DFT results

MnRhPdGa (I-4m2) by r²SCAN -> volume 14.1 Å³ per atom
Hf4InS8 (R3m) by r²SCAN -> volume 27.1 Å³ per atom
IrNa4O5 (I4) by r²SCAN -> volume 12.3 Å³ per atom
Tl11Sr12AuBr24Cl12 (Imm2) by r2SCAN+rVV10 -> volume 33.2 Å³ per atom